## Zr3Si2As4 (P4/nmm)
r2SCAN results
magnetic moment: 0.00 μB per atom

## Zn$_7$MnV$_{16}$O$_{48}$ (C2/m)
r2SCAN results
ρ$_{calc}$: 4.34 g/cc
decomposition energy ΔE$_d$ (compound minus competing phases): 6 meV/atom
cohesive energy: 5.47 eV/atom

## Au$_2$InGe$_3$As (Pmma)
r2SCAN results
ρ$_{calc}$: 8.35 g/cc
cohesive energy: 3.44 eV/atom
DOS at the Fermi level: 0.19 per eV per atom

## BeAl$_2$SnN$_4$ (I$\bar{4}$2m)
r2SCAN results
magnetic moment: 0.00 μB per atom

## ordered Mg$_{0.5}$Zn$_{0.5}$O (P4/nmm)
a fit to the RPA's screening (on r2SCAN's bands) results
inverse screening length: 1.47 Å⁻¹

## Sr4Bi2Se (I-42d), neutral Se vacancy, Se-rich
r2SCAN results
E$_{form}$: 4.79 eV

## Ti$_2$Ga$_5$Ge (P$\bar{4}$m2)
PBEsol results
shear modulus μ: 84 GPa
E: 202 GPa

## CdIn2GeN4 (Pmn21)
HSE06 results
theoretical E$_g$ (direct): 1.44 eV
theoretical fundamental gap including spin–orbit effects: 1.44 eV